{"compound": "TeMoO6", "space_group": "I4/m", "method": "SevenNet-l3i5 (machine-learned potential)", "Γ-point frequency of the computational cell's topmost phonon branch [1/cm]": 899.3}